{"compound": "Al2 Cu2 S3 Te1", "space_group": "C2", "method": "HSE06", "calculated Eg (direct) [eV]": 2.44, "calculated SOC-corrected band gap [eV]": 2.40, "D_calc [g/cc]": 4.06, "signed distance to the hull of all other phases (positive above) [meV per atom]": 43}
{"compound": "Ag1 In1 Se4 Si1", "space_group": "I-4", "method": "r2SCAN", "calculated Eg (direct) [eV]": 1.77}
{"compound": "dicalcium germanate", "space_group": "Pnma", "method": "HSE06", "calculated Eg (direct) [eV]": 5.55, "calculated SOC-corrected band gap [eV]": 5.45}
{"compound": "As2 Ba2 O1 Sr2", "space_group": "I4/mmm", "method": "HSE06", "calculated Eg (direct) [eV]": 1.19, "calculated SOC-corrected band gap [eV]": 1.07}